Simulation summary

* bare TiN(100) versus amorphous SiO2 with 4.1 OH per nm², initial uptake of tricarbonyl(cycloheptatriene)molybdenum after the inhibitor (dimethylamino)trimethylsilane (100 Pa; a full layer wherever it stays), precursor at 10 Pa: transition-state theory on optB88-vdW//r2SCAN+rVV10 (no better than guessing on published processes) (remark: r2SCAN+rVV10 missed its lab check on sticking probabilities; first steps on ideal surfaces, not a film's selectivity; one patch of a glass that a learned potential made; the slab has a lower form; this approach missed its lab check on selectivity; uptake on SiO2 is rough; uptake on TiN(100) may be too high) log10 of the uptake rate on TiN(100) over that on SiO2 at 150 °C 23.5, log10 of the uptake rate on TiN(100) over that on SiO2 at 250 °C 20.0